DFT results

Within r²SCAN, the Hf3Zr2N5(0 1 0) surface (Immm) (6.8 Å slab) is found to have a mean NN distance of 2.203 Å, a slab thickness d between the centres of the outermost atoms of 4.775 Å and a smallest interatomic separation of 2.126 Å. Within GGA-PBE, the FeSbO4(1 1 0) surface (I4_1md) (7.1 Å slab) is found to have a mean NN distance of 1.915 Å, a slab thickness d between the centres of the outermost atoms of 6.541 Å and a smallest interatomic separation of 1.835 Å. the Zn5Se3Te2(1 0 0) surface (Imm2) (4.1 Å slab) was studied in GGA-PBEsol, where its mean NN distance equals 2.412 Å, its slab thickness d between the centres of the outermost atoms equals 2.803 Å and its smallest interatomic separation equals 2.367 Å. the In3GaTe2Se2(1 0 0) surface (C2) (8.2 Å slab) was studied in r²SCAN, where its mean NN distance equals 2.628 Å, its slab thickness d between the centres of the outermost atoms equals 7.296 Å and its smallest interatomic separation equals 2.440 Å.